three-step thermal ALD of Al3Ta with TaBr5, Al(CH3)2Cl and H2 pulses, in that order, on Al-terminated Al3Ta(110), doses: 10 Pa for 2 s then 100 Pa for 10 s then 100 Pa for 10 s, with 5 s purges; a mean-field microkinetic model on optB88-vdW//rev-vdW-DF2 (worse than guessing on published processes) (remark: this model missed its lab check; saturation is unsure, as dense layers rebuild the surface; no growth of Al3Ta, with solid TaC favoured; that may be false, as this functional puts deposition too far uphill; not yet steady; the outcome rests on a by-product's vapour pressure, which is very unsure); net growth per cycle of aluminum at a deposition temperature of 200 °C 0.00 atoms/nm²; net growth per cycle of tantalum at a deposition temperature of 200 °C 0.12 atoms/nm²
thermal-mode ALD of IrAl, step 1 Ir(CH2CHCH2)(CO)3, step 2 AlH(CH3)2, on the IrAl(110) growth surface with both Al and Ir in the terminating layer, doses: 10 Pa for 2 s then 100 Pa for 10 s, with 5 s purges; a mean-field microkinetic model on r2SCAN+rVV10//rev-vdW-DF2 (worse than guessing on published processes) (remark: this model missed its lab check; growth from the precursor alone may be false; the model has no sink for the precursor's carbon, so any that stays limits growth; no growth of IrAl, with solid C favoured; that may be false, as this functional puts deposition too far uphill; not yet steady); net growth per cycle of aluminum at a deposition temperature of 100 °C 0.00 atoms/nm²; net growth per cycle of iridium at a deposition temperature of 100 °C 0.00 atoms/nm²; net growth per cycle of aluminum at a deposition temperature of 300 °C 0.012 atoms/nm²; net growth per cycle of iridium at a deposition temperature of 300 °C 0.13 atoms/nm²
Al3Ti-on-Al3Ti(110) thermal ALD (Al-terminated starting surface, TiF4 pulse then Al(CH3)3 pulse), doses: 10 Pa for 2 s then 100 Pa for 10 s, with 5 s purges; a mean-field microkinetic model on r2SCAN+rVV10//rev-vdW-DF2 (worse than guessing on published processes) (remark: this model missed its lab check; saturation is unsure, as dense layers rebuild the surface; no growth of Al3Ti, with solid C favoured; that may be false, as this functional puts deposition too far uphill; the co-reactant alone keeps depositing its own metal); net growth per cycle of aluminum at a deposition temperature of 300 °C 0.66 atoms/nm²; net growth per cycle of titanium at a deposition temperature of 300 °C 0.00 atoms/nm²
thermal ALD of TiAl on Al-terminated γ-TiAl(110) from Ti(N(CH3)2)3Cp, then AlH3(N(CH3)3), doses: 10 Pa for 2 s then 100 Pa for 10 s, with 5 s purges; a mean-field microkinetic model on RPBE//rev-vdW-DF2 (worse than guessing on published processes) (remark: this model missed its lab check; the model has no sink for the precursor's carbon, so any that stays limits growth; some by-products' volatility is assumed; saturation is unsure, as dense layers rebuild the surface; no growth of TiAl; that may be false, as this functional puts deposition too far uphill; not yet steady); net growth per cycle of aluminum at a deposition temperature of 200 °C 0.12 atoms/nm²; net growth per cycle of titanium at a deposition temperature of 200 °C 0.00 atoms/nm²
NiAl thermal ALD on Al/Ni-terminated NiAl(110) using sequential pulses of Ni(acac)2, Al(CH3)3 and H2, doses: 10 Pa for 2 s then 100 Pa for 10 s then 100 Pa for 10 s, with 5 s purges, acac: acetylacetonate; a mean-field microkinetic model on rev-vdW-DF2 (worse than guessing on published processes) (remark: this model missed its lab check; the model has no sink for the precursor's carbon, so any that stays limits growth; saturation is unsure, as dense layers rebuild the surface; self-limited growth, off the film's composition, with solid Al2O3 favoured); net growth per cycle of aluminum at a deposition temperature of 400 °C 2.0 atoms/nm²; net growth per cycle of nickel at a deposition temperature of 400 °C 0.31 atoms/nm²
thermal ALD of CuAl2 on Al-terminated θ-CuAl2(001) from Cu(acac)2, then AlI3, then H2, doses: 10 Pa for 2 s then 100 Pa for 10 s then 100 Pa for 10 s, with 5 s purges, acac: acetylacetonate; a mean-field microkinetic model on RPBE//rev-vdW-DF2 (worse than guessing on published processes) (remark: this model missed its lab check; the precursor already loosens a ligand as it lands; the model has no sink for the precursor's carbon, so any that stays limits growth; saturation is unsure, as dense layers rebuild the surface; no growth of CuAl2, with solid Al2O3 favoured; that may be false, as this functional puts deposition too far uphill; not yet steady); net growth per cycle of aluminum at a deposition temperature of 100 °C -0.014 atoms/nm²; net growth per cycle of copper at a deposition temperature of 100 °C 0.00 atoms/nm²
thermal ALD of RhAl on Al/Rh-terminated RhAl(110) from [RhCl(PF3)2]2, then Al(CH3CH(CH2)CH3)3, doses: 10 Pa for 2 s then 100 Pa for 10 s, with 5 s purges; a mean-field microkinetic model on optB88-vdW//rev-vdW-DF2 (worse than guessing on published processes) (remark: this model missed its lab check; growth from the precursor alone may be false; saturation is unsure, as dense layers rebuild the surface; unlimited, CVD-like growth from an endless supply of gas, off the film's composition, with solid Rh2P favoured; the amount may depend on the film's assumed reach; the co-reactant alone keeps depositing its own metal); net growth per cycle of aluminum at a deposition temperature of 400 °C 540 atoms/nm²; net growth per cycle of rhodium at a deposition temperature of 400 °C 90 atoms/nm²
thermal ALD of RuAl on Al-terminated RuAl(100) from [RuCl2(CO)3]2, then Al(CH3)3, doses: 10 Pa for 2 s then 100 Pa for 10 s, with 5 s purges; a mean-field microkinetic model on rev-vdW-DF2 (worse than guessing on published processes) (remark: this model missed its lab check; growth from the precursor alone may be false; the model has no sink for the precursor's carbon, so any that stays limits growth; saturation is unsure, as dense layers rebuild the surface; no growth of RuAl, with solid C favoured; that may be false, as this functional puts deposition too far uphill); net growth per cycle of aluminum at a deposition temperature of 100 °C 0.00 atoms/nm²; net growth per cycle of ruthenium at a deposition temperature of 100 °C 0.00 atoms/nm²; net growth per cycle of aluminum at a deposition temperature of 200 °C 0.00 atoms/nm²; net growth per cycle of ruthenium at a deposition temperature of 200 °C 0.00 atoms/nm²; net growth per cycle of aluminum at a deposition temperature of 300 °C 0.00 atoms/nm²; net growth per cycle of ruthenium at a deposition temperature of 300 °C 0.00 atoms/nm²
CoAl-on-CoAl(110) thermal ALD (Al/Co-terminated starting surface, Co2(CO)8 pulse, then Al(CH3)3 pulse, then H2 pulse), doses: 10 Pa for 2 s then 100 Pa for 10 s then 100 Pa for 10 s, with 5 s purges; a mean-field microkinetic model on rev-vdW-DF2 (worse than guessing on published processes) (remark: this model missed its lab check; growth from the precursor alone may be false; the model has no sink for the precursor's carbon, so any that stays limits growth; by-products leave only because the model's crowding weakens their binding; unlimited, CVD-like growth from an endless supply of gas, off the film's composition, with solid C favoured); net growth per cycle of aluminum at a deposition temperature of 100 °C 0.00 atoms/nm²; net growth per cycle of cobalt at a deposition temperature of 100 °C 6.6 atoms/nm²; net growth per cycle of aluminum at a deposition temperature of 200 °C 6.0 atoms/nm²; net growth per cycle of cobalt at a deposition temperature of 200 °C 5800 atoms/nm²; net growth per cycle of aluminum at a deposition temperature of 300 °C 6.7 atoms/nm²; net growth per cycle of cobalt at a deposition temperature of 300 °C 170000 atoms/nm²
thermal ALD of Al3Sc on Al/Sc-terminated Al3Sc(111) from Sc(Me-amd)Cp2, then Al(CH3)3, doses: 10 Pa for 2 s then 100 Pa for 10 s, with 5 s purges, Me-amd: N,N'-dimethylacetamidinate; a mean-field microkinetic model on optB88-vdW//rev-vdW-DF2 (worse than guessing on published processes) (remark: this model missed its lab check; the model has no sink for the precursor's carbon, so any that stays limits growth; no growth of Al3Sc, with solid C favoured; that may be false, as this functional puts deposition too far uphill; not yet steady); net growth per cycle of aluminum at a deposition temperature of 300 °C 0.00 atoms/nm²; net growth per cycle of scandium at a deposition temperature of 300 °C 0.00 atoms/nm²